HSE06 on r2SCAN geometries predicts that an O atom (bonded to 1 In, 1 Ga and 1 Zn; 3.26 Å from the defect) at an O vacancy (charge +2; the missing O was bonded to 2 In and 2 Zn; nearest metals Zn at 2.0 Å, In at 2.2 Å, In at 2.5 Å, Zn at 2.6 Å and Ga at 3.1 Å) in InGaZnO<sub>4</sub> in the amorphous phase (remark: such values missed their lab check; a learned potential made the glass; includes a lasting rearrangement of the glass) has a ¹⁷O QCC (C_Q) of 6.02 MHz.